Calculated properties

With rev-vdW-DF2//r²SCAN+rVV10, we obtain for the reaction O-H* + TaCl5 → O-TaCl4* + HCl (first ligand exchange) on amorphous HfO2 with 6.7 OH per nm² (1.19 nm² cell) (remark: r2SCAN+rVV10 missed its lab check on barriers; a higher saddle may lie on the way; one patch of a glass that a learned potential made; the saddle covers only a later part of the step; the saddle covers only part of the step; the saddle may be that of another motion) a reverse barrier from the adsorbed products of 0.73 eV.
With r²SCAN+rVV10, we obtain for a Si DB with 3 O back-bonds near a nitrided SiO₂/Si₀.₇₅Ge₀.₂₅(110) interface (Si₀.₇₅Ge₀.₂₅ strained to Si) (6.1 Å into the amorphous SiO2 from interface 1, total charge 0, reaction: Si• + H2O → Si-OH + H) (remark: one path at one site in one model; the bonds that change differ from those named; only one step of a longer route, starting from an intermediate; the products have a lower arrangement; not checked against measurements) a reverse activation energy of 0.71 eV.
Calculations on the etch step (*Ge)2(*GeCl)SiCl + Cl(g) → (*Ge)2SiCl2 + *GeCl• (Cl• breaking the Si-Ge dimer bond, from the Si side; Ge in place of three of the site's Si neighbours) on dimer-reconstructed Si(100)-(2×1) surface with each dimer atom capped by one Cl (1.18 nm² cell) with RPBE//r²SCAN+rVV10 (remark: r2SCAN+rVV10 missed its lab check on barriers; a barrierless path may exist; its electronic state is in doubt; other bonds change too; semilocal DFT tends to lower or remove radicals' barriers; the etchant has already bound at the start; the saddle covers only part of the step; the saddle may be that of another motion) yield an ETS − E_intermediate for the reverse step of 0.40 eV.
Calculations on the etch step (*O)2SiF2 + HF(g) + NH3(g) → (*O)SiF3 + *OH + NH3(g) (HF breaking the Si-O back bond, with NH3 as the proton's relay; once the site has reacted with 2 HF) on siloxane-terminated α-quartz SiO₂(0001), bare (1.44 nm² cell) with HSE06-D3(BJ)//r²SCAN+rVV10 with a ωB97M-V cluster correction (remark: r2SCAN+rVV10 missed its lab check on barriers; a barrierless path may exist; a higher saddle may lie on the way; the saddle covers only a later part of the step; the saddle covers only part of the step) yield a reverse barrier from the adsorbed products of 0.08 eV.
Calculations on the etch step (*Ge)GeI3 → *GeI + GeI2(g) (GeI2 leaving; once the site has reacted with 2 HI) on hydrogen-passivated Ge(100)-2×1 surface with one hydrogen atom on each dimer atom (1.28 nm² cell) with r²SCAN+rVV10 (remark: this method missed its lab check on barriers; may include the relief of strain in an etched pit) yield a reverse barrier from the adsorbed products of 0.30 eV.
Calculations on a Ge dangling bond (backed by two Si and one Ge) near the interface of SiO2 on relaxed Si0.5Ge0.5(001) (0.5 Å into the Si0.5Ge0.5 from interface 2, total charge +1, reaction: Ge-H → bare Ge + H in a nearby bond) with hybrid DFT (HSE06) (remark: one path at one site in one model; the products have a lower arrangement; this method missed its lab check) yield a reverse activation energy of 0.56 eV.